DFT results

compound & space group & system & functional & remark & result \\
\hline
CaNiAlSi$_{2}$ & I$\bar{4}$m2 & - & HSE06 & without LO-TO splitting & maximum zone-center phonon frequency (no LO-TO splitting) 434 1/cm \\
CsMgSbBr$_{6}$ & P312 & under an applied pressure of 6 GPa & GGA-PBEsol & without LO-TO splitting & maximum zone-center phonon frequency (no LO-TO splitting) 302 1/cm \\
NaCuC2 & P4/mmm & - & rev-vdW-DF2 & - & volume 17.1 Å^3/atom \\
YSc$_{4}$AlN$_{6}$ & P$\bar{3}$m1 & - & GGA-PBEsol & - & bulk modulus B$_{0}$ 208 GPa \\
Ti$_{4}$Zn & I4/mmm & - & SevenNet-l3i5 (machine-learned potential) & - & modulus of rigidity (Hill average) 14.99 GPa; Young's modulus E in the Hill approximation 43.09 GPa; stiffness matrix element C11 127.8 GPa; stiffness matrix element C12 102.0 GPa; stiffness matrix element C13 114.9 GPa; stiffness matrix element C33 128.6 GPa \\
Ni$_{2}$Si$_{3}$ & P6$_{3}$/mmc & - & GGA-PBEsol & - & volume 12.8 Å^3/atom \\
InGaAlP$_{3}$ & Pmm2 & in the InGaAlAs$_{3}$ lattice & HISS & - & calculated E$_{g}$ 2.07 eV \\
Al$_{3}$NAs$_{2}$ & P3m1 & - & revTPSS & - & volume 18.4 Å^3/atom \\